According to DFT-r2SCAN, Ca<sub>2</sub>PtGe<sub>2</sub> (space group C2/m, No. 12) has a lattice constant a of 10.68 Å, a lattice constant b of 4.377 Å and a lattice constant c of 10.52 Å.